Computed values

When the Nb(Ni) defect in Cu3Au-type MnNi3 (1 in every 24 substituted) is calculated with r²SCAN, the a is 3.575 angstrom, the doped-site bond distance d_avg, averaged over the 12 nearest neighbours is 2.587 angstrom and the relative variation of the volume per atom is 2.315 %.
We ran PBEsol on the Mn(Ni) defect in CuNiIrS4 (Imma) (1 in every 4 substituted) and found that its a is 6.741 angstrom, its length of lattice vector b is 6.931 angstrom, its unit cell dimension c is 9.568 angstrom, its doped-site bond distance d_avg, averaged over the 6 nearest neighbours is 2.319 angstrom and its relative variation of the volume per atom is 0.284 %.
We ran r²SCAN on Cd substituting for Ti in Ti2AlC MAX phase (P63/mmc) (1 in 16) and found that its a is 3.067 angstrom, its unit cell dimension c is 13.80 angstrom, its doped-site bond distance d_avg, averaged over the 3 nearest neighbours is 2.440 angstrom and its relative variation of the volume per atom is 1.223 %.
We ran HSE06 on cesium tribromide (CsBr3) (Pnma) and found that its a is 10.35 angstrom, its length of lattice vector b is 6.809 angstrom, its unit cell dimension c is 9.682 angstrom, its crystal density is 3.629 g/cm3, its average nearest-neighbor distance is 2.808 angstrom and its shortest interatomic distance is 2.466 angstrom.